First-principles data

gallium aluminum arsenide (Ga3AlAs4) (Pm, No. 6); PBE+D3(BJ); computed widest gap near the Fermi level 0.685 eV; computed gap between filled and empty levels 0.685 eV [experimental value: Ga0.75Al0.25As (alloy, F-43m): band gap 1.81 eV (film, 300 K, direct, reflectivity)]
Ge2SSe, two-dimensional structure; HSE06 hybrid DFT; electron affinity 3.1 eV
(100) TaWGe2Si2 surface (C2/m, No. 12), 4.1 Å slab; DFT (PBE); computed band gap 0.0 eV
rubidium borohydride (RbBH4), film with its surfaces parallel to the (001) planes, thickness: approx. 10 Å, indexing: ordered cell, substitution: Cl for outermost H; DFT (PBE); electron affinity 2.5 eV
Sn3GeTe4 (R3m, No. 160); DFT (PBEsol); energy of mixing from GeTe and SnTe in the R3m structure 17.88 meV/atom
(010) TaNbCN surface (Cm, No. 8), 6.0 Å slab; DFT (PBE); work function 4.2 eV
aluminum indium gallium nitride (AlIn2GaN4) (P-42m, No. 111); PBE+D3; volume 13 Å³ per atom
(110) zinc-blende SiGe surface (F-43m, No. 216), H-capped slab of thickness 5.9 Å; r²SCANh; electron affinity 2.9 eV